Calculated properties

Compound & Space group & Functional & Mixing energy relative to ScAlO3 and InAlO3 in the R3c structure [meV atom⁻¹] \\
\hline
ScInAl2O6 & R3 & revPBE & 4.152 \\